AuIr2La2 (Immm)
functional: r²SCAN
nearest neighbours (Ir–Ir): 2.62 Å
nearest neighbours (Ir–Au): 2.81 Å
nearest neighbours (La–Ir): 2.95 Å

Rh3IrZn2 (P4/mmm)
functional: r²SCAN
nearest neighbours (Rh–Zn): 2.59 Å
nearest neighbours (Rh–Ir): 2.68 Å

Zn12NbHf3 (P4/mmm)
functional: r²SCAN
nearest neighbours (Nb–Zn): 2.76 Å
nearest neighbours (Zn–Zn): 2.76 Å
nearest neighbours (Hf–Zn): 2.80 Å

Na2Nb4O19Se4 (P-1)
functional: r²SCAN
nearest neighbours (Se–O): 1.66 Å
nearest neighbours (Nb–O): 1.80 Å
nearest neighbours (Na–O): 2.36 Å

Mg2Cs3H7 (I4/mmm)
functional: r²SCAN
nearest neighbours (Mg–H): 1.94 Å
nearest neighbours (Cs–H): 3.02 Å

Na2TlVBr6 (P1)
functional: r2SCAN+U+rVV10
nearest neighbours (V–Br): 2.56 Å
nearest neighbours (Na–Br): 2.87 Å
nearest neighbours (Tl–Br): 3.13 Å

C20H12AgN3O3 (P-1)
functional: r2SCAN+rVV10
nearest neighbours (C–H): 1.08 Å
nearest neighbours (C–C): 1.21 Å
nearest neighbours (O–N): 1.25 Å
nearest neighbours (C–N): 1.31 Å
nearest neighbours (Ag–N): 2.19 Å

Co3TeO6 (R3)
functional: r2SCAN+U
nearest neighbours (Te–O): 1.93 Å
nearest neighbours (Co–O): 2.03 Å